According to optB88-vdW+U, Mg2LaSmCu4 (space group P-6m2) has a DOS within ~0.2 eV of EF of 1.349 states/eV per atom, a near-EF spin polarization of 56.25 % and a largest single-site spin moment (m_max) of 5.430 Bohr magnetons.

According to GGA-PBEsol, TaVMo (space group Imma) (+2.4% [010]/[001] shear strain) has a DOS within ~0.2 eV of EF of 0.472 states/eV per atom, an elastic strain energy of 2.271 meV/atom and a τ_shear of 1.946 GPa.

At the optPBE-vdW level, CuAgIrBr6 (space group R3) (+2.4% biaxial strain in the (0001) plane, other dimensions held) shows a DOS within ~0.2 eV of EF of 0.926 states/eV per atom.

At the r2SCAN+D3(BJ) level, Ti3STe5 (space group P3m1) ((0001) in-plane biaxial strain of +1%) shows a DOS within ~0.2 eV of EF of 0.400 states/eV per atom, an elastic strain energy of 1.588 meV/atom and a half-trace of the in-plane stress tensor (compression negative) of 1.018 GPa.

At the r²SCAN level, CaLaY2Te4 (space group P2/m) (+1.6% uniaxial strain along [001], other dimensions held) shows a DOS within ~0.2 eV of EF of 0.537 states/eV per atom, an elastic strain energy of 2.229 meV/atom and an applied uniaxial stress (σ > 0 for tension) of 1.395 GPa.

At the optB88-vdW level, CuGe4Se3Te2 (space group I4mm) (under 1 GPa) shows a DOS within ~0.2 eV of EF of 0.478 states/eV per atom.

According to GFN1-xTB (tight binding), Ti3NiS6 (space group R-3) (-3% uniaxial strain along [1-100]) (remark: doubtful: it relaxed to a cell whose proportions differ from the given one's by over 8%) has a DOS within ~0.2 eV of EF of 2.036 states/eV per atom, an elastic strain energy of 3.449 meV/atom and an applied uniaxial stress (σ > 0 for tension) of -2.428 GPa.

At the HSE level, TaNb2Mo4 (space group R3m) shows a DOS within ~0.2 eV of EF of 0.828 states/eV per atom.